Simulation summary

## NbTaS₄ [I4₁md]
PET-OMAD-S (machine-learned potential) results
remark: doubtful: the cell and its end members may not have kept one structure
ΔH_mix relative to NbS₂ (P42/mnm) and TaS₂ (P42/mnm): -3.510 meV atom⁻¹

## Nb₃TaS₈ [Immm]
HISS results
remark: doubtful: the cell and its end members may not have kept one structure
ΔH_mix relative to NbS₂ (P42/mnm) and TaS₂ (P42/mnm): -21.32 meV atom⁻¹

## NbTa₃S₈ [Immm]
PBEsol results
remark: doubtful: the cell and its end members may not have kept one structure
ΔH_mix relative to NbS₂ (P42/mnm) and TaS₂ (P42/mnm): -2.554 meV atom⁻¹